First-principles data

We ran PBE on Ga<sub>2</sub>AsP (P2/m, monoclinic) (1:1 superlattice) and found that its crystal density is 4.524 g/cm³, its average nearest-neighbor distance is 2.389 angstrom, its cell parameter a is 6.891 angstrom, its unit-cell edge length b is 3.979 angstrom, its unit-cell edge length c is 6.959 angstrom and its β (conventional cell) is 109.3 °.
We ran PBE on Hf<sub>2</sub>CN (P4/mmm, tetragonal) (1:1 superlattice) and found that its crystal density is 13.14 g/cm³, its average nearest-neighbor distance is 2.295 angstrom, its cell parameter a is 3.246 angstrom, its unit-cell edge length c is 4.592 angstrom, its mean separation ⟨d⟩ between nitrogen and its 6 closest neighbors is 2.296 angstrom and its mean separation ⟨d⟩ between carbon and its 6 closest neighbors is 2.296 angstrom.
When WMoSe2S2 (P3m1) (4 + 4 superlattice) is calculated with PBE+D3(BJ), the crystal density is 7.497 g/cm³, the average nearest-neighbor distance is 2.468 angstrom, the cell parameter a is 3.212 angstrom, the unit-cell edge length c is 24.88 angstrom, the mean separation ⟨d⟩ between sulfur and its 3 closest neighbors is 2.417 angstrom and the mean separation ⟨d⟩ between selenium and its 3 closest neighbors is 2.520 angstrom.
When TiAg<sub>4</sub>Se<sub>4</sub> (I-42m, tetragonal) is calculated with PBEsol, the crystal density is 6.153 g/cm³, the average nearest-neighbor distance is 2.517 angstrom, the cell parameter a is 6.080 angstrom, the unit-cell edge length c is 11.61 angstrom and the mean separation ⟨d⟩ between selenium and its 5 closest neighbors is 2.572 angstrom.
When SnHf<sub>2</sub>SiO<sub>8</sub> (P-1, triclinic) (1:1 superlattice) is calculated with PBE, the crystal density is 7.611 g/cm³, the average nearest-neighbor distance is 1.927 angstrom, the cell parameter a is 4.749 angstrom, the unit-cell edge length b is 5.582 angstrom, the unit-cell edge length c is 5.607 angstrom and the mean separation ⟨d⟩ between tin and its 6 closest neighbors is 2.082 angstrom.
We ran PBE+D3(BJ) on NbSTe (R3m) and found that its crystal density is 6.447 g/cm³, its average nearest-neighbor distance is 2.572 angstrom, its cell parameter a is 3.463 angstrom, its unit-cell edge length c is 18.80 angstrom and its mean separation ⟨d⟩ between niobium and its 6 closest neighbors is 2.630 angstrom.
We ran PBEsol on Cs2CdPbCl6 (Fm-3m) and found that its crystal density is 4.194 g/cm³, its average nearest-neighbor distance is 2.865 angstrom, its cell parameter a is 10.81 angstrom and its mean separation ⟨d⟩ between chlorine and its 2 closest neighbors is 2.703 angstrom.
We ran LDA on Li<sub>2</sub>SeO<sub>3</sub> (Cc, monoclinic) and found that its crystal density is 3.617 g/cm³, its average nearest-neighbor distance is 1.789 angstrom, its cell parameter a is 5.240 angstrom, its unit-cell edge length b is 8.942 angstrom, its unit-cell edge length c is 5.971 angstrom and its β (conventional cell) is 112.4 °.
We ran PBEsol on SnTiSr<sub>2</sub>O<sub>6</sub> (P4/mmm, tetragonal) and found that its crystal density is 5.766 g/cm³, its average nearest-neighbor distance is 2.124 angstrom, its cell parameter a is 3.985 angstrom, its unit-cell edge length c is 7.939 angstrom and its mean separation ⟨d⟩ between strontium and its 12 closest neighbors is 2.815 angstrom.
When Zn<sub>2</sub>HgCdS<sub>4</sub> (P3m1, trigonal) (2:2 superlattice) is calculated with PBEsol, the crystal density is 5.391 g/cm³, the average nearest-neighbor distance is 2.375 angstrom, the cell parameter a is 3.940 angstrom, the unit-cell edge length c is 26.21 angstrom, the mean separation ⟨d⟩ between cadmium and its 4 closest neighbors is 2.488 angstrom and the mean separation ⟨d⟩ between mercury and its 4 closest neighbors is 2.516 angstrom.
When SnSb (P6/mmm, hexagonal) (2:2 superlattice) is calculated with r²SCAN, the crystal density is 7.082 g/cm³, the average nearest-neighbor distance is 3.068 angstrom, the cell parameter a is 3.248 angstrom, the unit-cell edge length c is 12.35 angstrom, the mean separation ⟨d⟩ between tin and its 8 closest neighbors is 3.206 angstrom and the mean separation ⟨d⟩ between antimony and its 8 closest neighbors is 3.208 angstrom. Measurements on SnSb (phase not stated) find a density of 6.94 g/cm³.
We ran r²SCAN on Zn<sub>3</sub>Mg<sub>3</sub>SSe<sub>5</sub> (Cm, monoclinic) (1:1 superlattice) and found that its crystal density is 4.040 g/cm³, its average nearest-neighbor distance is 2.452 angstrom, its cell parameter a is 7.035 angstrom, its unit-cell edge length b is 12.19 angstrom, its unit-cell edge length c is 7.070 angstrom and its β (conventional cell) is 109.3 °.
When NiPdAgSn (P4/mmm) (2 + 2 superlattice) is calculated with PBEsol, the crystal density is 10.69 g/cm³, the average nearest-neighbor distance is 2.687 angstrom, the cell parameter a is 4.334 angstrom, the unit-cell edge length c is 12.95 angstrom, the mean separation ⟨d⟩ between nickel and its 8 closest neighbors is 2.639 angstrom and the mean separation ⟨d⟩ between palladium and its 8 closest neighbors is 2.774 angstrom.
We ran r²SCAN on Cd4TeSSe2 (P3m1) (1 + 1 superlattice) and found that its crystal density is 5.397 g/cm³, its average nearest-neighbor distance is 2.640 angstrom, its cell parameter a is 4.371 angstrom, its unit-cell edge length c is 14.27 angstrom, its mean separation ⟨d⟩ between sulfur and its 4 closest neighbors is 2.600 angstrom and its mean separation ⟨d⟩ between tellurium and its 4 closest neighbors is 2.788 angstrom.